With r2SCAN+SOC, we obtain for SrMgPd2Cd (I-4m2) a DOS within ~0.2 eV of E$_F$ of 0.363 states/eV per atom. Calculations on PtIrGeSi (Pm, #6) ((010) plane strained biaxially by +1.5%) with DFT-PBEsol yield a DOS within ~0.2 eV of E$_F$ of 0.191 states/eV per atom, a strain energy of 6.177 meV per atom and a mean in-plane normal stress in the tension-positive convention of 4.269 GPa. With r2SCAN+rVV10, we obtain for TiMnTe$_4$ (C2/m, #12) a DOS within ~0.2 eV of E$_F$ of 0.402 states/eV per atom, a spin polarization near the Fermi level of 56.69 % and a maximum spin magnetic moment on a single atom of 3.695 μ_B. Calculations on HfCo$_2$NiSi$_5$ (P3m1, #156) (uniaxial [0001] strain of -1.6%) with DFT-PBEsol yield a DOS within ~0.2 eV of E$_F$ of 0.401 states/eV per atom, a strain energy of 1.641 meV per atom and an applied uniaxial stress (σ > 0 for tension) of -2.119 GPa. Calculations on Cu$_3$SbSe$_4$ (I-42m, #121) ((110) plane strained biaxially by -1.5%) with hybrid DFT (HSE06) yield a DOS within ~0.2 eV of E$_F$ of 0.059 states/eV per atom. With r2SCAN+rVV10, we obtain for CoAu$_5$ (P4/mmm, #123) ((001) plane strained biaxially by +1.5%) (remark: doubtful: the run may have ended in a false, metastable or unconverged electronic or spin state) a DOS within ~0.2 eV of E$_F$ of 0.677 states/eV per atom, a spin polarization near the Fermi level of -61.19 %, a maximum spin magnetic moment on a single atom of 2.076 μ_B, a strain energy of 28.79 meV per atom and a mean in-plane normal stress in the tension-positive convention of 1.185 GPa. With DFT (r2SCAN), we obtain for rock salt tantalum carbide (uniaxial [110] strain of +0.8%) a DOS within ~0.2 eV of E$_F$ of 0.297 states/eV per atom, an average electron speed at the Fermi level of 10.09 10⁵ m/s, a strain energy of 1.182 meV per atom and an applied uniaxial stress (σ > 0 for tension) of 4.294 GPa. With BEEF-vdW, we obtain for Mn$_6$WFe (Amm2, #38) (remark: doubtful) a DOS within ~0.2 eV of E$_F$ of 1.273 states/eV per atom, a spin polarization near the Fermi level of -5.78 % and a maximum spin magnetic moment on a single atom of 2.064 μ_B. With AM05, we obtain for SnSiAs$_2$ (I-42d, #122) a DOS within ~0.2 eV of E$_F$ of 0.122 states/eV per atom. Calculations on InAsSTe2 (Imm2) with DFT-PBEsol (remark: doubtful) yield a DOS within ~0.2 eV of E$_F$ of 0.382 states/eV per atom. With DFT-PBEsol, we obtain for Al (P6/mmm) a DOS within ~0.2 eV of E$_F$ of 0.420 states/eV per atom, an average electron speed at the Fermi level of 14.57 10⁵ m/s, a C$_{11}$ of 101.6 GPa, a C$_{12}$ of 75.62 GPa, a C$_{13}$ of 38.07 GPa and a C$_{33}$ of 140.9 GPa. Calculations on LaIrAg (Imma, #74) with r2SCAN+SOC yield a DOS within ~0.2 eV of E$_F$ of 0.487 states/eV per atom. With DFT-PBEsol, we obtain for Sc$_2$RuCu (Fm-3m, #225) a DOS within ~0.2 eV of E$_F$ of 0.544 states/eV per atom, an average electron speed at the Fermi level of 5.484 10⁵ m/s, a Hill shear modulus of 49.37 GPa, an isotropic Young's modulus in the Voigt–Reuss–Hill (VRH) scheme of 131.3 GPa, a C$_{11}$ of 177.3 GPa and a C$_{12}$ of 103.5 GPa. Calculations on TaMo7 (Immm) with DFT (r2SCAN) yield a DOS within ~0.2 eV of E$_F$ of 0.503 states/eV per atom. Calculations on ditungsten boride (W$_2$B) (I4/mcm, #140) (at 6 gigapascals) with r2SCAN+SOC yield a DOS within ~0.2 eV of E$_F$ of 0.513 states/eV per atom. Calculations on SrMgAg$_5$ (I-4m2, #119) with r2SCAN+SOC yield a DOS within ~0.2 eV of E$_F$ of 0.370 states/eV per atom.